GGA-PBEsol gives Pd_{Sn} in alpha-Sn (1/32 substitution) a density of states N(E) averaged over approximately EF ± 0.4 eV of 0.263 states/eV per atom.
HSE predicts that tetragonal Mo2RhV3 (#123) has a density of states N(E) averaged over approximately EF ± 0.4 eV of 0.565 states/eV per atom.